Task: estimate the HSE06 on r2SCAN geometries result for a Zn atom (bonded to 3 O and 1 H; to 4 O without the defect; 1.72 Å from the defect) at an O vacancy holding one H (charge -1; as H on metal; the missing O was bonded to 1 In, 1 Ga and 1 Zn; nearest metals Ga at 1.7 Å, Zn at 1.9 Å, Zn at 2.9 Å, In at 3.2 Å and In at 3.6 Å) in low-density amorphous InGaZnO4 (5.24 g/cm³) (remark: such values missed their lab check; a learned potential made the glass; it may ionize in a larger cell; metals trap two of the electrons, and in HSE06 such forms are almost never as stable as charge +1).
Answer: ⁶⁷Zn NMR quadrupolar coupling parameter C_Q 26.4 MHz